First-principles data

When LiNiPO4 in Cmcm is calculated with r2SCAN+U, the rms displacement along one axis at 0 K (Li) is 0.088 Å, the rms displacement along one axis at 0 K (Ni) is 0.039 Å, the rms displacement along one axis at 0 K (P) is 0.038 Å and the rms displacement along one axis at 0 K (O) is 0.054 Å. We ran r2SCAN meta-GGA on YAlS$_{3}$ in Pnma and found that its rms displacement along one axis at 0 K (Y) is 0.042 Å, its rms displacement along one axis at 0 K (Al) is 0.054 Å and its rms displacement along one axis at 0 K (S) is 0.050 Å. When Sr$_{4}$OBr$_{6}$ in P6$_{3}$mc is calculated with r2SCAN+rVV10, the rms displacement along one axis at 0 K (Sr) is 0.046 Å, the rms displacement along one axis at 0 K (O) is 0.060 Å and the rms displacement along one axis at 0 K (Br) is 0.051 Å. When Ba$_{2}$FeSbS$_{5}$ in Pnma is calculated with r2SCAN+rVV10, the rms displacement along one axis at 0 K (Ba) is 0.041 Å, the rms displacement along one axis at 0 K (Fe) is 0.046 Å, the rms displacement along one axis at 0 K (Sb) is 0.042 Å and the rms displacement along one axis at 0 K (S) is 0.056 Å.